| Compound | Space group | System | Method | Remark | Result |
|---|---|---|---|---|---|
| ZnInGaO$_4$ | R3m, no. 160 | N at an interstitial site | G₀W₀@r2SCAN + r2SCAN relaxation energies | a lower state may be missing; an unsure finite-size correction; a charge may not be stable; the host's gap may be too narrow; not converged with the cell's size; not checked against measurements | (3+/2+) triple donor level above the valence band 1.09 eV |
| formation of CH$_3$* and NH* from CH$_3$NH* on (021)-oriented C49-TiSi$_2$ with silicon termination (axis convention a < c < b) | - | - | rev-vdW-DF2 | this method missed its lab check | activation energy from the adsorbed reactant 2.25 eV |
| dried a-SiO$_2$ with strained, exposed Si sites and 1.4 free OH/nm² | - | reaction O-H* + Ru(tmm)(CO)3 → O-Ru(CO)3(tmm·H)* (Ru(tmm)(CO)3 = tricarbonyl(trimethylenemethane)ruthenium) at a full inhibitor layer of aniline (bound by aniline → C6H6N* + H*; 1.4 per nm²), lateral cell area: 1.45 nm² | ωB97M-V//r2SCAN+rVV10 | not checked against measurements; one patch of a glass that a learned potential made; the slab has a lower form | reaction energy to the adsorbed products, relative to the separated reactants -0.75 eV |
| bare W(110) surface | - | C atom (bonded to 2 H and 2 C; one of 2 alike) of intact adsorbed BuOH, adsorbed at an areal density of 0.88/nm² | RPBE ΔSCF on r2SCAN+rVV10 geometries | not checked against measurements | core-level C 1s binding-energy shift (relative to C bonded to 2 H and 2 C in gaseous BuOH, 1.52 and 1.52 Å from its heavy neighbours, after adding the adsorbate-free surface's work function) -0.60 eV |
| the reaction MoOCl4(g) + 4/3 (CH3)2NNH2(g) → Mo(s) + 4/3 CH3NCH2(g) + 2/3 N2(g) + 1/2 O2(g) + 4 HCl(g) | - | - | ωB97M-V with measured sublimation enthalpies | this method missed its lab check | ΔH(298 K) of reaction 1.40 eV |
| gas-phase electron-impact dissociative ionization e + SiI$_4$ → SiI$_3$⁺ + I + 2e | - | - | CCSD(T)//ωB97X-D3(BJ) | not checked against measurements | 0 K thermochemical threshold energy 9.93 eV |
| bare Ru(0001) surface | - | C atom (in C6H5CoO; bonded to O and Co, and to 3 Ru of the surface) of reacted CoCp(CO)2 (split into C6H5CoO (on Ru) and CO (on Ru)), adsorbed at an areal density of 0.99/nm² | r2SCAN ΔSCF on r2SCAN+rVV10 geometries | not checked against measurements; other products may be lower | ΔE$_B$(C 1s) relative to C bound to O and Co in CoCp(CO)2 gas after adding Φ of the adsorbate-free surface -2.57 eV; initial-state part of the C 1s shift (relative to C bonded to O and Co in gaseous CoCp(CO)2, after adding the adsorbate-free surface's work function) 0.72 eV; final-state (screening) part of the C 1s shift (relative to C bonded to O and Co in gaseous CoCp(CO)2, after adding the adsorbate-free surface's work function) -3.29 eV |
| reaction AsH$_3$(g) + e⁻ → AsH$_2$(g) + H⁻(g) | - | - | PBE0-D3(BJ)//ωB97X-D3(BJ) | not checked against measurements | 0 K thermochemical threshold energy 2.45 eV |